| compound | space group | system | theory | result |
|---|---|---|---|---|
| BaSeI | C2/m | - | BLYP+D3 | volume per atom 39.3 Å³/atom |
| BeCdSi2As4 | I-4 | - | GGA-PBEsol | θ_D from the mean sound velocity 360.4 K |
| Al3RhGa2 | Immm | - | r2SCAN meta-GGA | DOS near E_F (about ±0.2 eV) 0.226 states/eV per atom |
| HfMn2Cu2Zn | Imm2 | - | GGA-PBEsol | volume per atom 13.0 Å³/atom |
| B3AlN3As | Cm | - | MACE-MPA-0 (machine-learned potential) | Voigt–Reuss–Hill shear modulus 92.32 GPa; Young's modulus E in the Hill approximation 237.1 GPa; Voigt-Reuss-Hill Poisson ratio ν_VRH 0.284; hardness (Vickers, empirical estimate) 13.94 GPa; longitudinal wave speed c_L in a polycrystal 8.713 km s⁻¹; v_t (polycrystal) 4.783 km s⁻¹ |
| HfNbCN | I41md | - | r2SCAN meta-GGA | DOS near E_F (about ±0.2 eV) 0.280 states/eV per atom |
| Co2SbAsS2 | P21 | uniaxial strain ε = +3% along [001] | r2SCAN+rVV10 | volume per atom 15.7 Å³/atom |
| SbNS2Cl6 | Immm | pressure: 1 GPa | HISS | theoretical minimum direct band gap 3.346 eV |
| Nb3W2Al | P4/mmm | lattice fixed to that of V3W2Al | GGA-PBEsol | ρ(300 K) 17.5 micro-ohm cm |
| GaAlB3N5 | R3m | +1.5% (0001) biaxial strain | GGA-PBEsol | lowest zone-center optical phonon frequency (negative if imaginary) 126.3 cm⁻¹; mean clamped-ion dielectric constant 5.117; static refractive index n(0) averaged over directions 2.262; Δn (n_e − n_o) -0.015 |
| SrSnSe2 | R-3m | - | WC | electron effective mass 0.20 m₀ |
| In3GaP3As | Amm2 | - | DD-r2SCANH | theoretical band gap E_g 1.31 eV |